vdW-DF-cx gives the (110) face of AlGaTi2 [Pmmm] (t_film = 4.6 Å) a computed energy gap of 0.00 eV. HSE06+D3(BJ) predicts that InGa2N3 [P-3m1] has a computed energy gap of 1.71 eV.